[rev-vdW-DF2] hydroxylated α-cristobalite SiO2(101) (single silanols, 4.9 OH/nm²), band of the bend of OH bonded to Ru and Si (one mode per cell) at the reacting site after the step O-Ru(C5H5)(CO)2* + H2O → O-Ru(OH)(CO)2* + CpH (earlier: RuCpEt(CO)2 binds at O-H and loses Et as C2H6), computational cell 1.6 nm² in area (remark: such values missed their lab check in r2SCAN+rVV10; the product may have lower forms): vibrational frequency in the harmonic approximation = 1046 cm⁻¹